Simulation summary

When an ordered monolayer of the carboxylic acid C11H5F17O2 (R-COOH → RCOO* + H*, R = 1H,1H,2H,2H-perfluorodecyl, H* on a surface anion) on bare α-Al2O3(0001) (3.41 molecules per nm², 2 per cell) is calculated with r2SCAN+rVV10 on rev-vdW-DF2 geometries (remark: not checked against measurements; includes a rearrangement of the surface), the per-molecule reaction energy ΔEr (from the uncoated surface and gaseous reactant, ΔEr < 0 favorable) is -3.29 eV.

When an isolated pair of neutral O and Zr atoms (lowest electronic state found, head-on collision, by centre-of-mass energy) is calculated with scalar-relativistic r2SCAN (remark: not checked against measurements; r2SCAN's free Zr atom has a configuration that isn't the lowest in CCSD(T)), the distance of closest approach r0 at E = 1 eV is 1.285 Å, the distance of closest approach r0 at E = 3 eV is 1.252 Å, the distance of closest approach r0 at E = 10 eV is 1.167 Å, the distance of closest approach r0 at E = 30 eV is 1.028 Å and the distance of closest approach r0 at E = 100 eV is 0.834 Å.

We ran DFT-r2SCAN on an O atom (bonded to 1 In, 2 Ga and 1 Zn; 2.56 Å from the defect) at an O vacancy (charge 0; the missing O was bonded to 1 In and 2 Ga; nearest metals Ga at 1.4 Å, Ga at 1.7 Å, In at 2.3 Å, Ga at 3.5 Å and Zn at 3.6 Å) in amorphous phase of In-Ga-Zn-O with 2:3:1 cation stoichiometry (remark: not checked against measurements; a learned potential made the glass; with the core hole its sign may differ) and found that its initial-state oxygen 1s core-electron binding energy minus its mean value in the film without defects is 0.54 eV and its initial-state O 1s core-level binding energy shift relative to the same atom in the defect-free structure is 0.24 eV.

We ran HISS on near-interfacial V_O in an amorphous HfO2/Al2O3 bilayer, both layers amorphous (1.9 Å into the amorphous HfO2 from interface 1, total charge 0, reaction: the O vacancy + H2 → 2 H on its cations) (remark: one path at one site in one model; not checked against measurements) and found that its relative energy of the initial state (zero: separated neutral site and H2 gas molecule) is 0.19 eV, its ETS relative to neutral site + H2(g) is 0.32 eV and its energy of the final state with respect to the neutral site plus free H2 is -1.17 eV.